DFT results

Compound & System & Theory & Result \\
\hline
precursor complex for gas-phase conversion of MoO$_{2}$Br$_{2}$ and Si(NH$_{2}$)$_{4}$ into MoO$_{2}$(NH$_{2}$)Br and SiBr(NH$_{2}$)$_{3}$ & singlet; second reactant: a molecular model of an amino group; surface modeled: silicon nitride & ωB97X-D3(BJ) & Si–Br separation for the bond created by the reaction 3.50 Å; Mayer bond order of the new Si–Br bond made by the reaction 0.04 \\
gas-phase reaction SiBr$_{4}$ + (CH$_{3}$)$_{3}$CNH$_{2}$ → SiBr$_{3}$NHC(CH$_{3}$)$_{3}$ + HBr & - & ωB97X-D3(BJ) & reacting Si-Br bond length in reactant 1 2.18 Å; Mayer bond order (MBO) of the reactive Si–Br bond in the first reactant 1.26; Hirshfeld charge q_Si in reactant 1 0.25 e; r(H-N) for the reacting bond of reactant 2 1.02 Å; Mayer bond order of the second reactant's reacting hydrogen–nitrogen bond 0.99 \\